Simulation summary

hexagonal LaSH (P$\bar{6}$m2), under 6 GPa by PBEsol+D3(BJ) -> mean electron effective mass 0.35 m_e
orthorhombic Pt$_{2}$NiAl$_{3}$ (Fmmm) by PBEsol -> density of states within about 0.4 eV of the Fermi level 0.596 states/eV per atom, energy relative to the P-4m2 order 29.32 meV/atom